First-principles data

## SiC (carborundum) (space group #186), N substituting for C at the 30° C-core basal Shockley partial, 4H polytype, Burgers vector 1/3⟨1-100⟩, line along ⟨11-20⟩, glide plane (0001), core structure: glide set, with its core atoms paired along the line, one defect per 12.3 Å of line
r2SCAN results
distance from N to its nearest atom (at the core, charge 0): 1.74 Å
Löwdin charge of N (at the core, charge 0): -0.98 e
Hirshfeld moment of N (at the core, charge 0): 0.02 μB
distance of its best site from the core's centre (charge 0): 0.5 Å
excess Voronoi volume of its best site in the clean core (charge 0): -4.3 %

## Al (aluminium) (space group #225), 1/2⟨110⟩ edge dislocation with an N interstitial, dislocation with b = 1/2⟨110⟩ lying along ⟨112⟩ in the (111) slip plane, defect–image distance 9.8 Å along the line
PBEsol results
distance from N to its nearest atom (in the bulk): 1.87 Å
Löwdin charge of N (in the bulk): -0.94 e

## Ir (iridium) (space group #225), N_i at the 1/2⟨110⟩ 60° dislocation, dislocation with b = 1/2⟨110⟩ lying along ⟨110⟩ in the (111) slip plane, defect–image distance 8.1 Å along the line
PBEsol results
distance from N to its nearest atom (in the bulk): 1.89 Å
Löwdin charge of N (in the bulk): -0.59 e

## W (space group Im-3m), interstitial N at the 1/2⟨111⟩ edge dislocation, Burgers vector 1/2⟨111⟩, line along ⟨112⟩, glide plane (110), one defect per 7.7 Å of line
PBEsol results
distance from N to its nearest atom (in the bulk): 1.93 Å
Löwdin charge of N (in the bulk): -0.62 e

## Si (elemental silicon) (space group #227), N_i at the interstitial-type Frank partial, Burgers vector 1/3⟨111⟩, line along ⟨110⟩, fault plane (111), core structure: 5/7 ring, with every atom fourfold, one defect per 15.4 Å of line
r2SCAN results
distance from N to its nearest atom (at the core, charge 0): 1.75 Å
Löwdin charge of N (at the core, charge 0): -0.93 e
Hirshfeld moment of N (at the core, charge 0): 0.01 μB
distance of its best site from the core's centre (charge 0): 1.6 Å
excess Voronoi volume of its best site in the clean core (charge 0): 4.0 %